DFT results

MnF3 (space group C2/c) by r²SCAN+U -> formation energy from the elements -2.8 eV per atom [measured: formation enthalpy -1071.1 kJ/mol (298 K)]